Computed values

compound; space group; case; method; remark; average DOS within approximately ±0.2 eV of the Fermi level [states/eV per atom]
L1₂-ordered AgPd₃(111) surface; -; 11.3 Å film; rVV10; doubtful; 1.200
PtAu3; P4/mmm; (110) surface, 4.1 Å film; DFT (PBEsol); -; 0.689